B3LYP-D4/C-PCM with no outer waters gives [ReO$_3$(OH)(H$_2$O)] dissolved in water (distorted trigonal bipyramidal, singlet) a shortest bond length from Re to oxo of 1.709 Å, a longest bond length from Re to oxo of 1.718 Å, a Re–O(hydroxide) bond distance of 1.892 Å and a bond length R(Re–OH₂) of 2.414 Å.